DFT results

With detailed balance with unit sticking on RPBE//rev-vdW-DF2, we obtain for CH3CCH adsorbed on Si-terminated t-MoSi2(112) (remark: the same calculation in rev-vdW-DF2 missed its lab check on binding energies) a log10 of the rate constant for desorption in s⁻¹ at 200 °C of 5.2, a log10 of the rate constant for desorption in s⁻¹ at 300 °C of 7.4 and a log10 of the rate constant for desorption in s⁻¹ at 400 °C of 9.0. With rev-vdW-DF2//r2SCAN+rVV10, we obtain for the reaction NH2* + iPrOH → OiPr* + NH3 (iPrOH = isopropanol) on amorphous Si3N4 with 4.3 NH2 and 4.3 NH per nm² (1.16 nm² cell) (remark: r2SCAN+rVV10 missed its lab check on barriers; its edge-sharing tetrahedra may be unusually reactive; one patch of a glass that a learned potential made; the slab has a lower form) a reaction barrier from the adsorbed state of 1.49 eV and an E_TS relative to the separated reactants of 0.65 eV. Calculations on pyrrole adsorbed on amorphous Al2O3 with 7.2 OH per nm² (associative (non-dissociative) adsorption at 0.90 nm⁻²) with HSE06-D3//r2SCAN+rVV10 (remark: not checked against measurements; one small patch, and a learned potential made the glass; the surface is metastable, as it has a lower form; a bond of the surface opens) yield an adsorption energy, negative when adsorption is favourable of -1.08 eV. With r2SCAN+rVV10, we obtain for GaCl3 adsorbed on bare TiN(100) (1.16 nm² cell) (remark: the adsorbed molecule has a nearly broken bond) an adsorption-induced change in cell dipole moment, positive with the positive end outward of -0.95 e Å, an adsorption-induced change in work function, ΔW of 1.45 eV, a zero-point energy (ZPE) contribution to the adsorption energy of -0.01 eV and an entropy of adsorption in the harmonic approximation at 250 °C and 1 bar of -156 J/(mol K). With r2SCAN with semicore states, we obtain for an O atom (bonded to 3 In and 1 Ga at 1.82 to 2.28 Å) in amorphous In-Ga oxide (In:Ga = 3:1) (defect-free, quenched sample 2) (remark: such values missed their lab check; a learned potential made the glass) an electric quadrupole coupling constant C_Q of the O-17 nucleus of 2.75 MHz. With HSE06 (relaxed in HSE06), we obtain for an O2_i molecule in a-In-Ga-Zn-O at an In:Ga:Zn atomic ratio of 10:1:1 (relative to gas-phase O2 with the Fermi level at the bottom of the conduction band, in the configuration beside a void that for defect charge 0 is triplet O2, one oxygen atom bonded to zinc at 2.32 Å and the other to no metal) (remark: a learned potential made the glass; not checked against measurements, and a related check on crystals missed; without dispersion; one site in one model) an E_form, charge state 0 of 0.59 eV and an E_form, charge state -2 of 0.24 eV. With ωB97M-V/C-PCM//B3LYP-D4, we obtain for the aqueous cleavage of the Si-N bond of Si(NHSiH3)2(OH)-NHSiH3 (a cluster model of silicon nitride) by NH2OH (by its O) (3 added explicit waters, c(etchant) = 1 mol/L, along the associative path) (remark: this method missed its lab check) a ΔG of the reactant complex vs. separated reactants (25 °C) of 17.1 kJ mol⁻¹, a Gibbs free energy change at 25 °C from the separated reactants to transition state 1 (Si-O bond-forming step) of 65.2 kJ mol⁻¹, a G_rel of the 1st intermediate (adduct, T = 25 °C, referenced to separated reactants) of 62.5 kJ mol⁻¹, a ΔG of TS2 vs. separated reactants (H transfer, 25 °C) of 73.7 kJ mol⁻¹, a Gibbs free energy of the second intermediate (adduct) relative to the separated reactants at 25 °C of 39.8 kJ mol⁻¹ and a ΔG(separated reactants → adduct IM3) at 25 °C of 42.2 kJ mol⁻¹. With PBE0-D3(BJ), we obtain for the gas-phase reaction BF3(thf) → BF3 + THF (thf: tetrahydrofuran) (remark: this method missed its lab check) a bond dissociation enthalpy at 298 K of 65.7 kJ mol⁻¹ and a reaction entropy ΔS_r (298 K, 1 bar) of 164 J/(mol K). Calculations on gaseous ZrCl(OMe)3 with PBE0-D3(BJ) yield a magnitude of the dipole moment of 3.75 D, an E_HOMO of -8.05 eV, a calculated E_gap (HOMO-LUMO) of 7.62 eV, a ZPE correction to the electronic energy of 329.5 kJ mol⁻¹, a molar entropy under standard conditions of pressure, 298 K of 491 J/(mol K) and a harmonic frequency of the strongest IR band of 1208 cm^-1. Calculations on zinc blende Al0.67Sc0.33N with B on 8.33% of the cation sites (stress-free, one quasi-random Al28Sc16B4N48 cell) with r2SCAN+rVV10 yield an ECN(N) of 3.2 and a mean interatomic distance from N to its bonded neighbors of 1.856 Å. With PBE0-D3(BJ)//ωB97X-D3(BJ), we obtain for gaseous SiH2I2 (name: diiodosilane) (remark: not checked against measurements) an adiabatic IP (cation undergoes rearrangement) of 9.17 eV, an adiabatic EA of 1.25 eV and an anion vertical detachment energy of 2.57 eV. With rev-vdW-DF2//r2SCAN+rVV10, we obtain for the reaction Al(CH3)2* + F* + Al(CH3)3(g) → Al(CH3)3* + AlF(CH3)2(g) at the added Al atom (originally bonded to 5 F) on α-AlF3(01-12) with one added AlF3 unit (1.92 nm² cell) (remark: not checked against measurements; a state may be metastable) a reaction energy of the ligand's uptake of 0.74 eV. With rev-vdW-DF2//r2SCAN+rVV10, we obtain for tetrakis(tert-butoxo)hafnium adsorbed on a full inhibitor layer of 3-hexyne (bound by hexyne → C6H9* + ½ H2; 3.2 per nm²), less one molecule per cell, on Ru(0001) (clean surface) (lateral cell area: 1.57 nm²) (remark: not checked against measurements) a molecular ΔE_ads (negative for binding) of -0.74 eV. Calculations on SrTiO3 with the perovskite structure ((001) thin film, 0% in-plane biaxial strain, Cc symmetry) with r2SCAN+rVV10 (remark: not checked against measurements; its symmetry isn't settled) yield a strain energy E_strain relative to the zero-stress cell of 0.0 meV per formula unit and an average in-plane stress σ_avg (> 0 for tension) of 0.1 GPa. With PBEsol, we obtain for copper at the Σ3 (111)[1-10] symmetric tilt grain boundary in fcc aluminum (0.83 nm² per solute atom) (remark: only its sign in r2SCAN was checked against measurements) a Rice-Wang ΔW_sep per solute, most favorable free-surface site on either side of the fracture (< 0 embrittling) of 0.01 eV. Calculations on W migration by the vacancy mechanism in RuTi in Pm-3m (on Ti's site, paired with a vacancy of Ti, rich limits set by the pure elements or spontaneous vacancies, ignoring other compounds) with RPBE on r2SCAN geometries (remark: the same calculation in r2SCAN missed its lab check; diffusion in real samples may be far faster) yield an activation energy of diffusion with equilibrium vacancies, Ru-rich of 5.15 eV and an activation energy of diffusion with equilibrium vacancies, Ti-rich of 6.63 eV. Calculations on Sn_Zr in baddeleyite (zirconium(IV) oxide) (lowest formation energy configuration for each q) with HSE06 (remark: not checked against measurements) yield a P_min (q = -2, E_F at VBM), lowest principal value of the elastic dipole tensor P_ij (P > 0 for expansion) of 12.3 eV, an elastic dipole tensor, middle principal component, q = -2, E_F at VBM, positive if the defect expands the lattice of 16.7 eV and a maximum principal elastic dipole, charge -2, E_F − E_VBM = 0 (positive for expansion) of 24.2 eV. Calculations on the gas-phase dissociative electron attachment e⁻ + PMe2 → PMe + CH3⁻ with B2GP-PLYP-D3(BJ)//ωB97X-D3(BJ) (remark: not checked against measurements) yield a thermochemical threshold E_th(0 K) of 2.86 eV. Calculations on the aqueous conversion of C6H8O7 (singlet, protonated at alcohol O and carboxyl O ×3) to C6H8O7 (singlet, closed by a hydrogen bond from an acidic OH to another of its oxygens, protonated at alcohol O and carboxyl O ×3) (ligand, in any protonation state: citrate) with PBE0-D3(BJ)/SMD//B3LYP-D4 with no outer waters (remark: not checked against measurements) yield a standard Gibbs free energy change at 25 °C of 1.1 kJ mol⁻¹. Calculations on In on Hf's site next to a vacancy of O in monoclinic HfO2 in P21/c (charge 0, spin 1/2, on the O site with 3 Hf at a mean 2.08 Å, about C1 symmetry, nucleus: Hf with 6 O at 1.99 to 2.22 Å, 3.26 Å from the atom with the most spin) with PBEsol on HSE06 geometries (remark: this charge is never the stable one) yield an atomic spin population (Voronoi partitioning) of 0.099 electrons. With LAK on r2SCAN geometries, we obtain for an O atom (of a hydroxyl; neighbours In at 2.10 Å (which has 6 O), In at 2.13 Å (5 O); H at 0.977 Å; 0.98 Å from the defect) at an O vacancy holding two H (charge +2; as one H on metal and a hydroxyl; the missing O was bonded to 3 Zn; nearest metals Zn at 1.8 Å, Zn at 2.2 Å, Zn at 2.5 Å, Zn at 3.2 Å and In at 3.7 Å) in non-crystalline InGaZnO4 formed by cooling at 270 kelvin per picosecond (remark: such values missed their lab check; a learned potential made the glass; the sign means little, as η is near 1) an electric quadrupole coupling constant C_Q of the O-17 nucleus of -5.99 MHz and an EFG asymmetry parameter η of 0.99. Calculations on H_i in cassiterite (tin(IV) oxide) (lowest formation energy configuration for each q) with HSE06 (remark: not checked against measurements) yield a shift of the defect formation energy on -1.5% hydrostatic volume change, q = +1, Fermi level pinned at the valence band maximum of 40 meV, a shift of the defect formation energy on +1.5% hydrostatic volume change, q = +1, Fermi level pinned at the valence band maximum of -41 meV, a strain-induced shift in formation energy under -2% in-plane biaxial strain on (001), q = +1, E_F = E_VBM of 55 meV, a strain-induced shift in formation energy under +2% in-plane biaxial strain on (001), q = +1, E_F = E_VBM of -77 meV, a change in defect formation energy at -1% strain under uniaxial stress along [100] for charge state +1, most favorable orientation, Fermi level at the VBM of -25 meV and a change in defect formation energy at +1% strain under uniaxial stress along [100] for charge state +1, most favorable orientation, Fermi level at the VBM of -37 meV. Calculations on gaseous Ni(EtCp)2 (name: bis(ethylcyclopentadienyl)nickel) with B2GP-PLYP-D3(BJ)//ωB97X-D3(BJ) (remark: spin-contaminated) yield a vertical ionization energy of 6.62 eV. Calculations on the band of the symmetric C-H stretch of CH2 bonded to two C (one mode per cell) at the reacting site after the step O-H* + Si(nPr)(OMe)3 → O-Si(nPr)(OMe)2* + MeOH on α-cristobalite SiO2(101) with 4.9 single silanols per nm² (1.6 nm² cell) with rev-vdW-DF2 (remark: not checked against measurements; the product may have lower forms) yield a surface-normal component of the infrared intensity per cell of 8.3 km/mol.